Co2Pu in Fd-3m, Ru atom occupying a Co lattice site, 1/16 substitution
functional: N12
remark: doubtful
density of electronic states g(E) within roughly 0.4 eV on either side of the Fermi level: 2.359 states/eV per atom
spin polarization around the Fermi energy: 71.21 %
total magnetic moment per cell: 29.08 μB
highest spin magnetic moment among all atomic sites: 4.961 μB

La6BiAs3Te2 in P-1, K substituting for La (next to 3 As, 2 Bi and 1 Te), 1 in 18
functional: GGA-PBEsol
density of electronic states g(E) within roughly 0.4 eV on either side of the Fermi level: 0.318 states/eV per atom

Pd8MgCa3 in R3m, Ti atom occupying a Ca lattice site (next to 3 Ca, 1 Mg and 12 Pd), 1/12 substitution
functional: mBEEF
density of electronic states g(E) within roughly 0.4 eV on either side of the Fermi level: 0.581 states/eV per atom
spin polarization around the Fermi energy: 2.37 %
total magnetic moment per cell: 1.637 μB
highest spin magnetic moment among all atomic sites: 1.117 μB

NiBaSi in P4/nmm
functional: GGA-PBEsol
formation energy from the elements: -0.53 eV/atom

ThAsS (101) surface in P4/nmm, film 10.7 angstroms in thickness
functional: GGA-PBEsol
surface energy: 0.98 J m-2

Ni8Cr in I4/mmm, Zn atom occupying a Ni lattice site (next to 1 Cr and 11 Ni), 1/24 substitution
functional: GGA-PBEsol
lattice parameter a: 7.376 Å
c-axis lattice parameter: 3.461 Å
average distance from the dopant site to its 12 nearest neighbors: 2.481 Å
relative change in volume per atom: 0.778 %

double perovskite MoMgBa2O6
functional: HSE
formation energy from the elements: -2.72 eV/atom

ZnAu2Mn (110) surface in Fm-3m, film 4.4 angstroms in thickness
functional: HSE
calculated bandgap: 0.00 eV

GaSc2Y3N6 in Cm, neutral Sc-on-Y antisite (site 2 of 3), supercell of 36 atoms
functional: r²SCAN
average outward displacement of the defect's nearest neighbors: -0.061 Å
largest displacement of a host atom: 0.117 Å

ordered Sn0.75Ge0.25Te0.625Se0.375 in Immm
functional: r²SCAN
V/N: 29.0 Å3/atom

InCdCsP2 (100) surface in C2/m, film 20.5 angstroms in thickness
functional: PBEsol+D3
calculated bandgap: 0.62 eV

Pt2ZrS2Se4 in Cm
functional: PET-MAD-S 1.6+D3(BJ) (machine-learned potential)
G_VRH: 19.71 GPa
Young's modulus E in the Hill approximation: 50.05 GPa
isotropic Poisson ratio (VRH): 0.269